{"formula": "CuInSnSe4 (001)", "sg": "I-4", "xc": "r2SCAN+rVV10", "γ_surf [J/m²]": 0.6}
{"formula": "TiGeO4 (100)", "sg": "P-42_1m", "xc": "r2SCAN+rVV10", "γ_surf [J/m²]": 1.2}
{"formula": "AuBe8Ge7As16", "sg": "I-4", "case": "(103) surface", "xc": "r²SCAN", "γ_surf [J/m²]": 0.9}
{"formula": "Er4Pd3Cu (110)", "sg": "Pmm2", "xc": "r²SCAN", "γ_surf [J/m²]": 1.2}
{"formula": "SrInBi (210)", "sg": "Pnma", "xc": "r2SCAN+rVV10", "γ_surf [J/m²]": 0.5}
{"formula": "SrZnO2", "sg": "Pnma", "case": "(102) surface", "xc": "r2SCAN+rVV10", "γ_surf [J/m²]": 1.4}
{"formula": "Y7V8AsO32 (100)", "sg": "I-4", "xc": "r²SCAN", "remark": "perhaps lowered by a distortion", "γ_surf [J/m²]": 1.2}
{"formula": "Sc3Ir2In3 (20-21)", "sg": "P-62m", "xc": "r2SCAN+rVV10", "γ_surf [J/m²]": 1.5}
{"formula": "Ti2Pd9Sb", "sg": "P4/mmm", "case": "(001) surface", "xc": "r²SCAN", "γ_surf [J/m²]": 1.2}
{"formula": "thorium digermanide (101)", "sg": "Cmmm", "xc": "r²SCAN", "γ_surf [J/m²]": 1.1}
{"formula": "Mo2Si (001)", "sg": "I4/mcm", "xc": "r²SCAN", "γ_surf [J/m²]": 2.9}
{"formula": "Cu16HgZn7Ge8S32 (212)", "sg": "P-42m", "xc": "r²SCAN", "remark": "may be polar", "γ_surf [J/m²]": 0.6}
{"formula": "Pb2VO2(SeO3)2Cl (111)", "sg": "P2_1", "xc": "r²SCAN", "γ_surf [J/m²]": 0.3}
{"formula": "Ca3LaMn2O8", "sg": "Amm2", "case": "(110) surface", "xc": "r²SCAN", "γ_surf [J/m²]": 1.1}
{"formula": "Rb4SnO3 (011)", "sg": "Pbca", "xc": "r2SCAN+rVV10", "γ_surf [J/m²]": 0.4}
{"formula": "Fe4Ni3 (013)", "sg": "P-1", "xc": "r2SCAN+rVV10", "γ_surf [J/m²]": 2.6}
{"formula": "ScZrMnNi3 (10-11)", "sg": "R3m", "xc": "r²SCAN", "γ_surf [J/m²]": 2.0}
{"formula": "β-yttrium disilicate (132)", "sg": "C2/m", "xc": "r²SCAN", "γ_surf [J/m²]": 1.2}
{"formula": "ζ-Fe2N-type ditungsten carbide (121)", "xc": "r²SCAN", "γ_surf [J/m²]": 2.9}
{"formula": "NbTe16Se7O56", "sg": "Cm", "case": "(22-1) surface", "xc": "r2SCAN+rVV10", "γ_surf [J/m²]": 0.5}
{"formula": "HfNb2C3", "sg": "C2/m", "case": "(10-1) surface", "xc": "r²SCAN", "γ_surf [J/m²]": 1.7}
{"formula": "Ag24TeS7F8 (02-21)", "sg": "R3", "xc": "r²SCAN", "γ_surf [J/m²]": 0.4}
{"formula": "As2SeS2 (11-26)", "sg": "R-3m", "xc": "r2SCAN+rVV10", "remark": "perhaps lowered by a distortion", "γ_surf [J/m²]": 0.2}
{"formula": "SnSiSe4 (101)", "sg": "I-4", "xc": "r²SCAN", "γ_surf [J/m²]": 0.4}
{"formula": "Ba11Sr4LaO16 (001)", "sg": "I4/mmm", "xc": "r²SCAN", "γ_surf [J/m²]": 0.4}
{"formula": "Mg3ZnSe4 (110)", "sg": "P-43m", "xc": "r2SCAN+rVV10", "γ_surf [J/m²]": 0.6}
{"formula": "tetragonal Mn2B", "sg": "I4/mcm", "case": "(312) surface", "xc": "r²SCAN", "γ_surf [J/m²]": 2.6}
{"formula": "cadmium titanate (010)", "sg": "Pna2_1", "xc": "r²SCAN", "γ_surf [J/m²]": 1.0}
{"formula": "Nb3B2 (110)", "sg": "P4/mbm", "xc": "r²SCAN", "γ_surf [J/m²]": 3.5}
{"formula": "YRh2 (10-10)", "sg": "P6_3/mmc", "xc": "r2SCAN+rVV10", "γ_surf [J/m²]": 2.1}
{"formula": "Ta11VN12 (10-11)", "sg": "R32", "xc": "r²SCAN", "γ_surf [J/m²]": 3.3}
{"formula": "YNi4Pt (010)", "sg": "Cmmm", "xc": "r²SCAN", "γ_surf [J/m²]": 1.9}